Within HSE06, Ni₃Ti₄ in No. 191 (remark: doubtful: it includes the strain energy of another functional's geometry) is found to have a heat of formation of -0.2 eV per atom.
Within r2SCAN+SOC, Cu₈Ru in No. 139 is found to have a mean atomic volume of 12 Å³ per atom.
Within HSE06, AlGa₂Ti in No. 119 is found to have a mean atomic volume of 16 Å³ per atom.
Within SevenNet-l3i5 (machine-learned potential), Zn₂Cd₃Se₂S₂Te in No. 44 is found to have a speed of sound (shear waves, polycrystal) of 1.847 km s⁻¹ and a Debye characteristic temperature from elastic data of 206.5 K.
AuLiNi₆Pt₄ in No. 139 (with the lattice vectors of Pt₄Pd₆LiAu) was studied in r2SCAN (remark: doubtful: the result may have an error that comes from the set-up or the analysis), where its minimum optical phonon frequency ω_min at the Γ point (imaginary modes negative) equals -332.2 1/cm.
Zn₅MgO₆ in No. 164 (uniaxially strained by +0.5% along [0001]) was studied in r2SCAN, where its mean atomic volume equals 10 Å³ per atom.
Within r2SCAN+SOC, bismuth(III) bromide in No. 12 (-0.5% isotropic strain within the (001) plane) is found to have a calculated direct band gap of 2.147 eV.
Within PBEsol, HfTi2AlC4 in Pmmm is found to have a minimum optical phonon frequency ω_min at the Γ point (imaginary modes negative) of 188.2 1/cm, an electron-phonon coupling constant λ of 0.395 and an electronic mean free path at room temperature of 7.053 nm.